Calculations on monoclinic Cu3 Ge1 O4 [Cm, no. 8] (on the lattice of Sn3GeO4) with rev-vdW-DF2 yield a DOS within ~0.2 eV of E_F of 0.767 states/eV per atom.